Task: estimate the DFT-PBEsol result for the (001) surface of Au5Ag6Ga (Immm) (17.9 Å film).
Answer: N(E) within ~0.2 eV of E_F 0.270 states/eV per atom

Task: estimate the r²SCAN+D3(BJ)-ATM result for the (11-20) surface of YAgS2 (P3m1) (4.0 Å film).
Answer: electron affinity (EA) 3.12 eV

In the lab, Nb2O5 (phase not stated) shows a band gap of 3.49 eV (approximate).
Q: What does evGW0@PBEsol give for Nb₂O₅ (niobia) (P1̄)?
A: The computed VBM–CBM gap is 4.10 eV.

Q: What does DFT-HSE06 give for a substitutional Si impurity at the Ti site in δ′-dititanium nitride (5% Si doping)?
A: The N(E) within ~0.4 eV of E_F is 0.312 states/eV per atom.

Q: What does N12 give for the (110) surface of intermetallic MnFe₂PtNi₂ (P4mm) (d_slab = 3.7 Å) (remark: not the ground state)?
A: The total magnetic moment per atom is 1.86 μB/atom.

Task: estimate the r²SCAN-L result for Ti substituting for Ta in ScTa2Al4 (I4/mmm) (1 in 8) (remark: doubtful: it includes the strain energy of another functional's geometry).
Answer: substitution energy -0.23 eV

Q: What does DFT-HSE06 give for Zn substituting for Co (next to 4 Al and 4 Hf) in HfCo3Al2 (P-3m1) (1 in 18) (remark: doubtful: it includes the strain energy of another functional's geometry)?
A: The substitution energy is 0.30 eV.

Q: What does DFT-HSE06 give for the neutral N vacancy (site 2 of 4) in yttrium scandium nitride (YScN₂) (P2/m) (24 atoms per supercell, pure elements as reference) (remark: doubtful: it includes the strain energy of another functional's geometry)?
A: The formation enthalpy is 3.44 eV.